We ran PBE on RhCu2Al6 in C2/m, #12 (uniaxially strained by +2% along [100], zero transverse strain) and found that its average nearest-neighbor distance is 2.518 angstrom, its minimum first-shell coordination distance d_min of Al is 2.500 angstrom and its distance from Al to its farthest first-shell neighbor is 3.076 angstrom. When LaLuF6 in P2/m, #10 is calculated with PBEsol (remark: doubtful), the average nearest-neighbor distance is 2.263 angstrom, the b-axis length is 4.013 angstrom and the lattice parameter c is 6.964 angstrom. When h-BN in P63/mmc (+2.4% uniaxial strain along [11-20], other dimensions held) is calculated with rev-vdW-DF2, the average nearest-neighbor distance is 1.456 angstrom, the minimum first-shell coordination distance d_min of B is 1.456 angstrom and the distance from B to its farthest first-shell neighbor is 1.473 angstrom. When Sr2AlBiO6 in P4/mmm (on the lattice of Sr2AlTaO6) is calculated with r2SCAN, the average nearest-neighbor distance is 2.062 angstrom and the Bi-site bond length averaged over the 6 nearest neighbours is 1.986 angstrom. We ran PBE on InGaSe3 in R-3c, #167 (lattice parameters set to InAlSe3 values) and found that its average nearest-neighbor distance is 2.578 angstrom and its Ga-site bond length averaged over the 6 nearest neighbours is 2.588 angstrom. We ran PBEsol on ZrTi3Se8 in P-4m2 (+2% biaxial strain in the (100) plane, other dimensions held) and found that its average nearest-neighbor distance is 2.523 angstrom, its minimum first-shell coordination distance d_min of Ti is 2.486 angstrom and its distance from Ti to its farthest first-shell neighbor is 2.606 angstrom. When a free-standing 2D crystal of Sb2SeTe2 (ε_biax = -0.8% in plane) is calculated with PBEsol, the average nearest-neighbor distance is 2.929 angstrom, the distance between the outermost atomic planes is 7.284 angstrom, the minimum first-shell coordination distance d_min of Te is 2.964 angstrom and the distance from Te to its farthest first-shell neighbor is 3.125 angstrom. We ran PBEsol on MgZnAl4O8 in F-43m, #216 (+3.6% biaxial strain in (001), no Poisson relaxation) and found that its average nearest-neighbor distance is 1.950 angstrom, its minimum first-shell coordination distance d_min of Zn is 2.009 angstrom and its distance from Zn to its farthest first-shell neighbor is 2.009 angstrom. When Ni3Cu3Al2 in P-4m2, #115 (-1.5% biaxial strain in (110), no Poisson relaxation) is calculated with PBEsol, the average nearest-neighbor distance is 2.455 angstrom, the minimum first-shell coordination distance d_min of Ni is 2.440 angstrom and the distance from Ni to its farthest first-shell neighbor is 2.583 angstrom. We ran PBE on WTaC2 in P4/mmm, #123 (lattice parameters set to NbTaC2 values) and found that its average nearest-neighbor distance is 2.238 angstrom and its W-site bond length averaged over the 6 nearest neighbours is 2.240 angstrom. We ran PBEsol on Ca3MnO4 in C2/m, #12 (+1% biaxial strain in (010), no Poisson relaxation) and found that its average nearest-neighbor distance is 2.322 angstrom, its minimum first-shell coordination distance d_min of O is 2.291 angstrom and its distance from O to its farthest first-shell neighbor is 2.420 angstrom. We ran PBEsol on CuAlGeSe4 in I-4, #82 (+2% biaxial strain in (100), no Poisson relaxation) and found that its average nearest-neighbor distance is 2.418 angstrom, its minimum first-shell coordination distance d_min of Ge is 2.413 angstrom and its distance from Ge to its farthest first-shell neighbor is 2.416 angstrom. We ran PBEsol on RuRhCo6 in Pmm2 (+1.8% shear strain between [010] and [001]) and found that its average nearest-neighbor distance is 2.432 angstrom, its minimum first-shell coordination distance d_min of Ru is 2.520 angstrom and its distance from Ru to its farthest first-shell neighbor is 2.560 angstrom. When GdLuO3 in P3m1, #156 (lattice parameters set to LaLuO3 values) is calculated with PBE, the average nearest-neighbor distance is 2.303 angstrom and the Gd-site bond length averaged over the 7 nearest neighbours is 2.456 angstrom. When Rb2LuAgI6 in Fm-3m (on the lattice of K2LuAgI6) is calculated with PBEsol, the average nearest-neighbor distance is 3.169 angstrom and the Rb-site bond length averaged over the 12 nearest neighbours is 4.144 angstrom. When a free-standing 2D crystal of vanadium(IV) selenide (uniaxial ε = +1% along the shortest lattice translation) is calculated with PBEsol (remark: not the ground state), the average nearest-neighbor distance is 2.461 angstrom, the distance between the outermost atomic planes is 3.157 angstrom, the minimum first-shell coordination distance d_min of V is 2.461 angstrom, the distance from V to its farthest first-shell neighbor is 2.467 angstrom and the transverse in-plane strain ε_trans is -0.133 %. We ran r2SCAN on TiRu3O8 in C2/m, #12 (uniaxially strained by -3% along [001], zero transverse strain) and found that its average nearest-neighbor distance is 1.917 angstrom, its minimum first-shell coordination distance d_min of O is 1.915 angstrom and its distance from O to its farthest first-shell neighbor is 1.993 angstrom. When Pd2CoNiGe2 in P-6m2, #187 (lattice parameters set to Pd2PtNiGe2 values) is calculated with PBEsol, the average nearest-neighbor distance is 2.530 angstrom and the Co-site bond length averaged over the 3 nearest neighbours is 2.403 angstrom. We ran r2SCAN on CoNi3Si2 in Pmc21, #26 (applied [100]–[010] shear of +3%) and found that its average nearest-neighbor distance is 2.276 angstrom, its minimum first-shell coordination distance d_min of Co is 2.293 angstrom and its distance from Co to its farthest first-shell neighbor is 2.714 angstrom. We ran PBEsol on TiSnS4 in Cmmm (on the lattice of HfSnS4) and found that its average nearest-neighbor distance is 2.474 angstrom and its Ti-site bond length averaged over the 6 nearest neighbours is 2.457 angstrom. We ran PBEsol on PbSnTi2O6 in P4/mmm, #123 (lattice parameters set to PbSnZr2O6 values) and found that its average nearest-neighbor distance is 2.234 angstrom and its Ti-site bond length averaged over the 6 nearest neighbours is 2.068 angstrom. When Hf3NbN4 in R-3m, #166 (-3% biaxial strain in (0001), no Poisson relaxation) is calculated with PBE, the average nearest-neighbor distance is 2.201 angstrom, the minimum first-shell coordination distance d_min of N is 2.185 angstrom and the distance from N to its farthest first-shell neighbor is 2.225 angstrom. When Sn3Ge7 in R3m, #160 (+2.25% biaxial strain in (0001), no Poisson relaxation) is calculated with PBE, the average nearest-neighbor distance is 2.604 angstrom, the minimum first-shell coordination distance d_min of Sn is 2.680 angstrom and the distance from Sn to its farthest first-shell neighbor is 2.810 angstrom. When hafnium germanate in P-421m, #113 (+2.4% biaxial strain in (001), no Poisson relaxation) is calculated with PBEsol, the average nearest-neighbor distance is 1.949 angstrom, the minimum first-shell coordination distance d_min of Hf is 2.059 angstrom and the distance from Hf to its farthest first-shell neighbor is 2.106 angstrom. We ran PBE on copper (+1.6% biaxial strain in (001), no Poisson relaxation) and found that its average nearest-neighbor distance is 2.595 angstrom, its minimum first-shell coordination distance d_min of Cu is 2.595 angstrom and its distance from Cu to its farthest first-shell neighbor is 2.616 angstrom. We ran PBEsol on a sheet of HfSn2Se6 and found that its average nearest-neighbor distance is 2.691 angstrom, its distance between the outermost atomic planes is 3.163 angstrom, its lattice parameter along the a axis is 6.571 angstrom and its Sn-site bond length averaged over the 6 nearest neighbours is 2.709 angstrom. When Li4MoFe3P4 in Amm2, #38 (-3% biaxial strain in (100), no Poisson relaxation) is calculated with PBE, the average nearest-neighbor distance is 2.327 angstrom, the minimum first-shell coordination distance d_min of P is 2.207 angstrom and the distance from P to its farthest first-shell neighbor is 2.780 angstrom. When WMoS2Te2 in P3m1, #156 (applied [1-100]–[11-20] shear of +6.75%) is calculated with rev-vdW-DF2, the average nearest-neighbor distance is 2.508 angstrom, the minimum first-shell coordination distance d_min of S is 2.409 angstrom and the distance from S to its farthest first-shell neighbor is 2.464 angstrom. We ran PBEsol on Ba2TiSnO6 in Fm-3m, #225 (lattice parameters set to Ba2ZrSnO6 values) and found that its average nearest-neighbor distance is 2.215 angstrom and its Ti-site bond length averaged over the 6 nearest neighbours is 2.021 angstrom. When rock-salt thallous chloride (lattice parameters set to KCl values) is calculated with PBEsol, the average nearest-neighbor distance is 3.115 angstrom and the Tl-site bond length averaged over the 6 nearest neighbours is 3.115 angstrom. When Fe3Co3S8 in R-3m, #166 (+3% biaxial strain in (0001), no Poisson relaxation) is calculated with PBE (remark: doubtful), the average nearest-neighbor distance is 2.208 angstrom, the minimum first-shell coordination distance d_min of S is 2.149 angstrom and the distance from S to its farthest first-shell neighbor is 2.345 angstrom. We ran PBE on Ni6AlGe in P4/mmm, #123 (applied [001]–[110] shear of +3.6%) and found that its average nearest-neighbor distance is 2.493 angstrom, its minimum first-shell coordination distance d_min of Ge is 2.491 angstrom and its distance from Ge to its farthest first-shell neighbor is 2.563 angstrom.